Task: estimate the r2SCAN result for Sc3N2S [P63/mmc].
Answer: bulk modulus 166 GPa

Q: What does r2SCAN give for CaFeO4 [P2/c]?
A: The largest atomic moment is 2.11 μB, the magnetisation is 0.00 T and the lead of parallel spins over the best other order is -67 meV per magnetic atom.

Task: estimate the Boltzmann equation in r2SCAN result for Cu2MgSiTe4 [I-42m].
Answer: share of the lattice thermal conductivity that is tunnelling between modes at 300 K by the Boltzmann equation in r2SCAN 1.11 %, ratio of the best direction's lattice thermal conductivity to the worst's at 300 K by the Boltzmann equation in r2SCAN 1.27, lattice thermal conductivity in r2SCAN at 300 K in the worst direction 5.23 W/(m K), mean width of the phonons, as a share of their frequency, at 300 K by the Boltzmann equation in r2SCAN 1.23 % and mean lattice thermal conductivity at 300 K by the Boltzmann equation in r2SCAN 6.15 W/(m K)

Q: What does r2SCAN give for a Ba3CaIr2O9(0001) slab [P-3m1]?
A: The work function is 1.89 eV.

Task: estimate the r2SCAN result for BaCu2SnS4 [P3121].
Answer: net magnetic moment 0.00 μB per atom

Task: estimate the r2SCAN+rVV10 result for CoTi6N4 [Cmcm].
Answer: density 5.62 g/cm³, energy above competing phases 18 meV/atom, cohesive energy 6.48 eV/atom and states at Fermi level 0.47 per eV per atom

Task: estimate the r2SCAN result for a Fe4Ni5Zn(110) slab [Pmmm].
Answer: work function 4.85 eV

Q: What does r2SCAN give for Hg2Cd2ZnTe5 [C2]?
A: The net magnetic moment is 0.00 μB per atom.